Calculated properties

formula; symmetry; functional; result
BaLaCuTe₃; P2₁/m, monoclinic; r2SCAN+rVV10 shifted to the HSE06 gap; "refractive index at 589 nm (at 36° from a) 2.98; refractive index at 589 nm (along b) 3.16; refractive index at 589 nm (at 49° from c) 3.24"
BaPt₅; P6/mmm, hexagonal; DFT (r2SCAN); mean interband ε2 from 800 to 2500 nm 46
YCu₅Au₇; Imm2, orthorhombic; DFT (r2SCAN); "permittivity at 633 nm (ε1) -11; permittivity at 633 nm (ε2) 11"
GaAl5; Cmmm; DFT (r2SCAN); "mean Bader basin volume (Ga) 20.0 Å³; mean Bader basin volume (Al) 15.2 Å³"
Mg₆Ga₁₀Al; P3̄1m, trigonal; DFT (r2SCAN); states at the Fermi level 0.37 per eV per atom
Ni₅Rh₅Ir₂; C2/m, monoclinic; DFT (r2SCAN); states at the Fermi level 1.31 per eV per atom
Ni₂ZnAl₂; P4/mbm, tetragonal; DFT (r2SCAN); "unscreened plasma energy of free electrons 4.92 eV; least unscreened plasma energy over polarisations 4.80 eV; lowest plasmon 16.54 eV; plasmonic quality −ε1/ε2 at 633 nm 0.28; sunlight absorbed by an opaque piece 40 %; daylight through a 10 nm film 20 %"
KAcSiSe₄; P2₁/m, monoclinic; r2SCAN+rVV10; "nearest neighbours (Si–Se) 2.24 Å; nearest neighbours (Ac–Se) 3.10 Å; nearest neighbours (K–Se) 3.34 Å"
Sr6Si2NH; P21/c; r2SCAN+rVV10; "energy above hull 0.0 meV/atom; cohesive energy 3.48 eV/atom; density 3.66 g/cm³"
K₂EuGeSe₅; P2₁/c, monoclinic; r2SCAN+rVV10 shifted to the HSE06 gap; "refractive index at long wavelengths 2.43; electronic permittivity 5.93; refractive index at 589 nm 2.41; birefringence at long wavelengths 0.406; birefringence at 589 nm 0.534; onset of direct absorption at 1 per μm 1.76 eV"
HfZrTiNiPd₃As₄; Pm, monoclinic; DFT (r2SCAN); "nearest neighbours (Ni–As) 2.40 Å; nearest neighbours (Pd–As) 2.47 Å; nearest neighbours (Ti–As) 2.49 Å; nearest neighbours (Zr–As) 2.72 Å; nearest neighbours (Hf–As) 2.74 Å"
Ca₂Pt₄Ge₃Bi; P4̄m2, tetragonal; DFT (r2SCAN); density 10.5 g/cm³